Simulation summary

At the HSE06 ΔSCF on r2SCAN geometries level, a pair made of a Te-on-As substitution and a N-on-As substitution (TeAs–NAs) in cubic gallium(III) arsenide (charge +1, atom: Ga with 1 N at 2.03 Å, 2 As at 2.48 Å and 1 Te at 2.74 Å, 2.0 Å from the defect) (remark: such values missed their lab check, which had only other elements; one k-point can split like atoms by about 0.3 eV) shows a change in gallium 2p binding energy from its perfect-crystal value of 0.79 eV.
At the HISS level, a Te vacancy (VTe) in zinc-blende ZnTe (net spin 0 μB at charge +2 and 1 μB at charge +1) (remark: one charge is never the lowest (negative U); such values missed their lab check) shows an E_rel (q = +2, from the q = +1 geometry) of 0.99 eV and an E_rel (q = +1, from the q = +2 geometry) of 0.56 eV.
At the r²SCAN level, antipolar Pbca-Hf0.75Zr0.25O2 with 6.25% of the host cations replaced by magnesium and 3.12% of the oxygen sites left vacant to compensate (stress-free, one quasi-random Hf23Zr7Mg2O62 cell) (remark: not checked against measurements) shows a relative energy (polar Pca2_1 phase = 0) of -13.7 meV per formula unit.
At the LC-ωPBE-D3(BJ)/SMD//B3LYP-D4 level, the aqueous cleavage of the Ga-O bond of Ga(OH)2(H2O)-OZn(OH)(H2O)2 (a cluster model of an oxide of In, Ga, Zn or Sn, such as IGZO or ITO) by HF (3 further explicit waters, etchant at 1 mol/L, a path on which the metal first binds the new group) (remark: this method missed its lab check; the metal has fewer neighbors than in many solids, so may react far more easily than its film; the metal may hold too few waters; ωB97M-V's barriers on metals are below measured ones; forms with a further bridge, which can be much lower, were left out) shows a Gibbs energy of activation at 25 °C taken as the largest increase from the reactants or any preceding minimum of 39.2 kJ mol⁻¹ and a log10 of the reaction rate per bond in 1/s from the Eyring equation at 25 °C with 1 M etchant of 5.9.
At the RPBE-D3//r2SCAN+rVV10 level, SiH2Cl2 adsorbate on an InP(100)-(2×2) slab ending in P dimers that each hold one H atom (coverage 0.72 per nm², intact) (remark: not checked against measurements; at best metastable, as a reacted form is lower in r2SCAN+rVV10) shows an E_ads (negative for stable adsorption) of -0.46 eV.
According to PBEsol ΔSCF on r2SCAN+rVV10 geometries, a C atom (bonded to 2 H and 2 C; one of 2 alike) of intact adsorbed Ru(EtCp)2 on bare (10-10) face of AlN (coverage 0.59 per nm²) (remark: its lab check passed, but had no case like this; partly dissociated, with a bond stretched by over 18%) has a C 1s BE (vs. E_vac of the adsorbate-free surface, one-point calibration to experiment) of 290.32 eV.
At the r²SCAN level, Mn migration by the interstitial mechanism in Hf (P63/mmc) (remark: not checked against measurements) shows a formation energy of the highest transition state for Mn migration, referenced to bulk Mn of 2.48 eV.
According to LAK on r2SCAN geometries, an O vacancy holding one H (charge 0; as H on metal; the missing O was bonded to 3 In and 1 Zn; nearest metals In at 2.0 Å, In at 2.1 Å, In at 2.4 Å, Zn at 2.5 Å and Zn at 3.5 Å) in In-Ga-Zn oxide (amorphous, 2:1:1 metal atomic ratio) (remark: not checked against measurements; a learned potential made the glass; it may ionize in a larger cell; this form is never the stable one in HSE06) has an rms EPR linewidth ΔB_rms (whole pattern, In, Ga and H hyperfine structure) of 272.5 mT, a standard deviation of the full EPR spectrum due to In, Ga and H hyperfine splittings excluding the largest-contributing nucleus of 120.6 mT and a spin-density participation ratio normalised to a cell of about 170 atoms of 0.064.
At the PBEsol ΔSCF on r2SCAN+rVV10 geometries level, a surface Ru atom (bonded to 9 Ru, and to Si of the adsorbate; 1.2 Å below the adsorbate-free surface's top heavy atom) beside intact adsorbed SiF2 on (0001) face of ruthenium with 25% of its hcp hollows filled by oxygen in a 2×2 superstructure (coverage 0.99 per nm²) (remark: its lab check passed, but had no case like this; a bond of the surface opens) shows a Ru 3d5/2 BE (vs. E_F, one-point calibration to experiment) of 279.70 eV and an E_B(Ru 3d5/2) − E_B(substrate Ru 3d5/2) of -0.29 eV.
According to r2SCAN + one-dimensional multiphonon theory with HSE06 coupling, a pair made of a Ga vacancy and a Ge-on-Ga substitution (VGa–GeGa) in wurtzite gallium(III) nitride (net spin 2 μB at charge 0 and 1 μB at charge -1) (remark: from an extrapolated curve; such values missed their lab check badly, and real capture can be far faster) has a direct nonradiative multiphonon electron capture cross section at T = 300 K, initial charge state 0 of 2e-22 cm².
At the ωB97M-V//ωB97X-D3(BJ) level, the gas-phase dissociation In(allyl)Me2⁻ → InMe2 + allyl⁻ (remark: not checked against measurements) shows a dissociation energy (T = 0 K) of 2.07 eV.
According to HISS, a Se-on-O substitution (SeO) in monoclinic zirconium oxide (on the O site with 3 Zr neighbours at a mean 2.09 Å, net spin 0 μB at charge +8 and 1 μB at charge +7) (remark: it has rearranged away from the named sites; one charge is never the lowest (negative U); an unsure charge correction; such values missed their lab check) has an E_rel (q = +8, from the q = +7 geometry) of 2.32 eV and an E_rel (q = +7, from the q = +8 geometry) of 2.30 eV.